Q: What does r2SCAN+rVV10 give for the etch step *W + *NH2 + HF(g) → *W-F + NH3(g) (HF turning NH2 into NH3; once the site has reacted with 2 HF) on bare tetragonal W2N(001), of the β-Mo2N type (1.46 nm^2 surface supercell) (remark: not checked against measurements; the surface is metastable, as it has a lower form)?
A: The E_a from the adsorbed state is 0.74 eV, the apparent activation barrier relative to the separated reactants is -0.19 eV and the transition-state energy relative to the adsorbed products is 1.34 eV.

Task: estimate the HSE06-D3(BJ)//r2SCAN+rVV10 with a CCSD(T) cluster correction result for the reaction O-SiMe2Cl* + H2O → O-SiMe2(OH)* + HCl (co-reactant's ligand exchange; following O-H* + SiMe2Cl2 → O-SiMe2Cl* + HCl; the grafted Si is bonded to one O of the surface) on a-SiO2 at a surface coverage of 4.1 OH/nm² (slab area 1.45 nm² per cell) (remark: r2SCAN+rVV10 missed its lab check on barriers; one patch of a glass that a learned potential made).
Answer: activation energy E_a measured from the adsorbed state 1.02 eV, transition state energy E_TS referenced to the non-interacting reactants 0.56 eV and reverse energy barrier from the product state before desorption 0.98 eV

Task: estimate the ωB97M-V//r2SCAN+rVV10 result for the ligand transfer F* + TiBr4 → Br* + TiFBr3, which hands Br to a top Zr atom (originally bonded to 6 F) on β-ZrF4 (100) facet (1.54 nm^2 surface supercell) (remark: r2SCAN+rVV10 missed its lab check on barriers; a higher saddle may lie on the way; the saddle may be that of another motion).
Answer: E_a from the adsorbed state 0.17 eV, apparent activation barrier relative to the separated reactants -0.72 eV and transition-state energy relative to the adsorbed products 0.11 eV

Q: What does RPBE//r2SCAN+rVV10 give for the reaction C3H8(g) → CH(CH3)2* + H* (dissociative adsorption; CH(CH3)2 goes to the Al atom and H to the N atom) at two bonded surface atoms (bare Al and bare N) on bare AlN(11-20) (slab area 1.07 nm² per cell) (remark: r2SCAN+rVV10 missed its lab check on barriers)?
A: The activation energy E_a measured from the adsorbed state is 1.45 eV, the transition state energy E_TS referenced to the non-interacting reactants is 1.65 eV, the activation energy of the backward reaction is 1.43 eV and the effective activation barrier E_eff (maximum height of any state above any preceding state) is 1.65 eV.

Q: What does ωB97M-V//r2SCAN+rVV10 give for the etch step CHF3(g) → CHF2 (on 1 O and 1 Ti) + F (on 1 Ti) (CHF3 breaking its C-F bond) on bare tetragonal SrTiO3(001), TiO2-ended (1.21 nm² cell) (remark: not checked against measurements)?
A: The E_a from the adsorbed state is 1.53 eV, the apparent activation barrier relative to the separated reactants is 0.88 eV, the reverse activation barrier, E_a,rev is 3.31 eV and the max_(i<j) (E_j − E_i) along the reaction path is 1.53 eV.

Q: What does r2SCAN+rVV10 give for the reaction N-H* + In(acac)3 → N-In(acac)2* + Hacac (first ligand exchange) on β-Si3N4(0001) with respective NH2 and NH surface densities of 6.0 and 6.0 nm⁻² (slab area 1.50 nm² per cell) (remark: this method missed its lab check on barriers; a higher saddle may lie on the way; no saddle was found)?
A: The activation energy E_a measured from the adsorbed state is 1.85 eV and the overall barrier for reaction and desorption, taken as the largest uphill energy difference from any earlier to any later state is 1.85 eV.

Task: estimate the HSE06-D3(BJ)//r2SCAN+rVV10 result for the reaction Si-H* + Al(acac)3 → Si-Al(acac)2* + Hacac (ligand exchange on a hydrogen-ended surface) on Si(100)-2×1 slab with the dangling bond of every dimer atom saturated by one H (slab area 1.18 nm² per cell) (remark: not checked against measurements; crowded by its periodic images).
Answer: activation energy E_a measured from the adsorbed state 2.18 eV, transition state energy E_TS referenced to the non-interacting reactants 1.34 eV and reverse energy barrier from the product state before desorption 0.15 eV

Q: What does rev-vdW-DF2//r2SCAN+rVV10 give for the reaction H2O(g) + C2H5* → OH* + C2H6(g) (exchange with a surface group; the molecule's H atom bonds to the surface group's C atom, and the rest of the molecule stays on the surface) at a surface Ga atom on otherwise clean GaN(11-20) (a neighbouring N bears H, 1.14 nm² cell) (remark: not checked against measurements)?
A: The E_a from the adsorbed state is 1.32 eV, the relative energy of the transition state (zero = separated reactants) is -0.09 eV and the energy barrier of the reverse surface reaction, from adsorbed products is 0.49 eV.

Task: estimate the r2SCAN+rVV10 result for the reaction O-H* + SiH3(NiPr2) → O-SiH3* + HNiPr2 (first ligand exchange) on hydroxylated rutile SnO2(110) with 4.7 terminal OH and 4.7 bridging OH per nm² (periodic surface cell, 1.29 nm²) (remark: this method missed its lab check on barriers; a higher saddle may lie on the way; a lower path may exist; other bonds change too; sensitive to the slab's thickness).
Answer: E_a from the adsorbed state 0.17 eV, relative energy of the transition state (zero = separated reactants) -0.46 eV and energetic span of the reaction path, desorption included (largest rise from any state to a later one) 0.17 eV

Task: estimate the RPBE//r2SCAN+rVV10 result for the reaction O-H* + AlMeCl2 → O-AlCl2* + CH4 (first ligand exchange) on hydroxylated m-HfO2(-111) slab carrying 2.3 terminal OH and 2.3 bridging OH groups per square nanometre (slab area 1.31 nm² per cell) (remark: r2SCAN+rVV10 missed its lab check on barriers; a barrierless path may exist).
Answer: activation energy E_a measured from the adsorbed state 0.81 eV, transition state energy E_TS referenced to the non-interacting reactants -0.50 eV and reverse energy barrier from the product state before desorption 1.69 eV

Task: estimate the r2SCAN on r2SCAN+rVV10 geometries result for the reaction Si-O + HCl → Si-Cl + H-O of one molecule with one Si-O bond in amorphous SiOₓ with x = 1.5 (modelled as Si44O66) (at the bond with the lowest transition state found) (remark: barely checked against measurements; the glass is a bond-switching model; probably about 0.2 eV too low, to judge by coupled cluster on molecules).
Answer: barrier height from the molecule's lowest-energy configuration adjacent to the bond 0.65 eV

Q: What does RPBE//r2SCAN+rVV10 give for the reaction H* + H* → H2(g) (recombinative desorption) at two top atoms that face each other across a trough (In-H and As-H) on otherwise clean InAs(110) (1.57 nm² cell) (remark: r2SCAN+rVV10 missed its lab check on barriers)?
A: The energy barrier is 0.52 eV and the energy barrier of the reverse surface reaction, from adsorbed products is 1.14 eV.

Task: estimate the rev-vdW-DF2//r2SCAN+rVV10 result for the reaction I* + H* → HI(g) (recombinative desorption) at two neighbouring top atoms (Si-I and Ge-H) on otherwise H-passivated Si(111) surface (periodic surface cell, 1.15 nm²) (remark: r2SCAN+rVV10 missed its lab check on barriers; no saddle was found).
Answer: energy barrier 2.97 eV

Task: estimate the RPBE//r2SCAN+rVV10 result for the reaction Si2H6(g) + H* → SiH3* + SiH4(g) (exchange with a surface group; the molecule's Si atom gives one of its own H atoms to the leaving group, and takes the surface's) at a surface Sn atom next to Ge on H/Ge(001)-(2×1) (periodic surface cell, 2.56 nm²) (remark: not checked against measurements).
Answer: E_a from the adsorbed state 1.55 eV, relative energy of the transition state (zero = separated reactants) 1.88 eV, energy barrier of the reverse surface reaction, from adsorbed products 2.07 eV and energetic span of the reaction path, desorption included (largest rise from any state to a later one) 1.88 eV

Q: What does HSE06-D3(BJ)//r2SCAN+rVV10 give for the reaction O-TiF3* + H2O → O-TiF2(OH)* + HF (co-reactant's ligand exchange; following O-H* + TiF4 → O-TiF3* + HF; the grafted Ti is bonded to one O and one OH of the surface) on hydroxylated (001) surface of anatase TiO2, bearing 4.7 terminal OH groups per square nanometre (periodic surface cell, 1.28 nm²) (remark: r2SCAN+rVV10 missed its lab check on barriers)?
A: The E_a from the adsorbed state is 0.81 eV, the relative energy of the transition state (zero = separated reactants) is 0.18 eV, the energy barrier of the reverse surface reaction, from adsorbed products is 0.13 eV and the energetic span of the reaction path, desorption included (largest rise from any state to a later one) is 1.05 eV.

Q: What does r2SCAN+rVV10 give for the etch step SF4(g) → F (on 1 Al) + SF3 (on 1 O) (SF4 breaking its S-F bond) on unterminated a-Al2O3 slab (supercell cross-section 1.11 nm²) (remark: not checked against measurements; no saddle was found; one patch of a glass that a learned potential made; the barrier from the intact adsorbed state is unknown)?
A: The activation energy relative to the start of the reaction path is 0.00 eV.